First-principles data

Si3≡C• adatom over a second-layer C near the polar-face SiO2/4H-SiC interface (0.5 Å into the amorphous SiO2 from interface 1, the Si face, (0001), of 4H-SiC against SiO2, total charge 0, reaction: among the atoms of C• + H2O, a step that breaks Si-C and O-H and forms C-H) was studied in HSE06 (remark: one path at one site in one model; the start is hardly a minimum; not checked against measurements), where its ΔE_rxn equals -3.21 eV.